DD-PBE0 on r2SCAN geometries gives a-SiOₓ, x = 1.75, with a single Co interstitial (cell average, taking the minimum-energy configuration from each cell) (remark: not checked against measurements; the glass is a bond-switching model) a (+2/+1) double donor level above the valence band of 2.85 eV and a (+1/0) donor level above the valence band of 5.36 eV.

DD-RSH-CAM gives interstitial O in Bi3SbTe6 (space group R-3m) (an ordered alloy) (remark: a charge may not be stable; a lower state may be missing; spin-orbit coupling matters here, and is left out; this method missed its lab check) a (0/-2) transition level above the valence band of 0.41 eV and a (0/-2) transition level below the conduction band of 0.15 eV.

hybrid DFT (HSE06) gives the complex formed by substitutional F on the O site and substitutional Ge on the Al site (F_O–Ge_Al) in sapphire (Al2O3) (most stable configuration of each charge state) (remark: the pair may not be bound; its two charges lie on unlike sites or axes; not checked against measurements) a (+2/0) transition level above the valence band of 4.65 eV, a pressure coefficient of the (+2/0) charge transition level with respect to the valence band edge of 22 meV/GPa and a rate of change with pressure of EC − ET for the (+2/0) level of 29 meV/GPa.

HISS gives P on N's site in wurtzite AlN (space group P63mc) (net spin 1 μB at charge +3 and 0 μB at charge +2) (remark: the same atoms are lower as another defect; this method missed its lab check) a (+3/+2) triple donor level above the valence band of 0.66 eV and a (+3/+2) triple donor level below the conduction band of 5.95 eV.

hybrid DFT (HSE06) predicts that the complex formed by substitutional Al on the Si site and substitutional O on the N site (Al_Si–O_N) in β-Si3N4 (space group P63/m) (at the N site with 3 Si neighbors (average distance 1.73 Å), spin moment 1 μB in the -1 charge state and 0 μB in the -2 charge state) (remark: one charge is never the lowest (negative U); the pair isn't bound at some charges) has a (-1/-2) double acceptor level above the valence band of 4.14 eV and a (-1/-2) double acceptor level below the conduction band of 1.62 eV.

hybrid DFT (HSE06) gives the complex formed by Al on a lattice site and the Si self-interstitial (Al_Si–Si_i) in Si-I (spin state with total moment 1 μB for defect charge +2 and 0 μB for defect charge +1) (remark: it has rearranged away from the named sites) a (+2/+1) double donor level above the valence band of 0.20 eV and a (+2/+1) double donor level below the conduction band of 0.94 eV.

hybrid DFT (HSE06) predicts that a vacancy of Ti in rutile TiO2 (space group P42/mnm) (net spin 0 μB at charge -2 and 1 μB at charge -3, in a metastable form at charge -3) (remark: one charge is never the lowest (negative U); an unsure charge correction; depends on the cell's size) has a (-2/-3) triple acceptor level above the valence band of 3.09 eV and a (-2/-3) triple acceptor level below the conduction band of 0.33 eV.

hybrid DFT (HSE06) gives a Sc vacancy (V_Sc) in cubic Sc2O3 (space group Ia-3) (at the Sc site with 6 O neighbors (average distance 2.12 Å), spin moment 0 μB in the +1 charge state and 1 μB in the 0 charge state) (remark: the spin is unsure; may be a broken-symmetry spin state) a (+1/0) donor level above the valence band of 0.90 eV and a donor ionization energy (+1/0) of 4.81 eV.